disordered RuO2 layer on Ru(0001), with 3.8 OH per nm² (a model of ruthenium's native oxide), reaction SiMe2(NMe2)2 → SiMe2(NMe2)* + NMe2* (SiMe2(NMe2)2 = bis(dimethylamino)dimethylsilane), 1.57 nm² cell by RPBE//r2SCAN+rVV10 (remark: r2SCAN+rVV10 missed its lab check on barriers; its electronic state is in doubt; one patch of a glass that a learned potential made) → saddle-point energy relative to the isolated reactants 2.23 eV